{"compound": "the gas-phase reaction Si(NCO)(OMe)3 → Si(OMe)3 + NCO", "method": "PBE0-D3(BJ)", "R(Si-N_LG) in the reactant, LG = leaving group [Å]": 1.714, "total Mayer-Wiberg bond order to the leaving ligand": 0.71, "relaxed force constant of the dissociating bond [N/m]": 354, "net charge on the dissociating ligand in the undissociated reactant from Bader analysis [e]": -0.84, "vertical bond dissociation energy, electronic energy only [kJ/mol]": 541}